First-principles data

| Compound | Symmetry | Theory | Remark | Calculated band gap [eV] |
|---|---|---|---|---|
| β-OPPrZn | R-3m, no. 166 | an optimally tuned hybrid | 4f levels left out | 2.13 |